Computed values

Si dangling bond (back-bonded to one Ge, one O and one Si) with added H near the interface between HfO<sub>2</sub>/SiO<sub>2</sub> and Si<sub>0.5</sub>Ge<sub>0.5</sub>(001) strained to the Si lattice, 0.4 Å into the Si0.5Ge0.5 from interface 4, the lower (001) face of Si0.5Ge0.5 against SiO2; HSE06 hybrid DFT (remark: one site in one model; a lower structure may be missing; this method missed its lab check); binding energy (positive if bound) relative to interstitial H 6.7 Å into the Si0.5Ge0.5 (Fermi level at mid-gap of Si0.5Ge0.5) 2.77 eV; binding energy (positive if bound) relative to interstitial H 6.7 Å into the Si0.5Ge0.5 (Fermi level at the CBM of Si0.5Ge0.5) 2.17 eV